Computed values

[r2SCAN molecular dynamics] clean wurtzite ZnO(10-10) surface, recoil ejection of O from the surface, kick 50° from the outward normal at a random open azimuth to the O atom, which has 3 O-Zn bonds to the surface and is outermost, 1.34 nm² cell at 0 K, one trajectory after a recoil of 9.661 eV (remark: may be off, as the trajectory didn't conserve energy well): rise of the O (at 7.75 fs) = 0.53 Å, rise of the O (at 15.37 fs) = 1.02 Å, rise of the O (at 25.42 fs) = 1.54 Å, rise of the O (at 36.67 fs) = 2.00 Å, rise of the O (at 52.91 fs) = 2.51 Å, rise of the O (at 74.55 fs) = 3.02 Å